| Crystal | Space group | Case | Theory | Calculated largest gap near E_F [eV] | Calculated electronic gap between occupied and empty levels [eV] |
|---|---|---|---|---|---|
| GeFCl | P1 | neutral Cl vacancy (V_Cl) (2-fold site), 36-atom cell | rVV10 | 1.869 | 0.639 |